We ran ωB97M-V//ωB97X-D3(BJ) on gaseous IrF5 (name: iridium pentafluoride) and found that its spin multiplicity of the ground state is 3.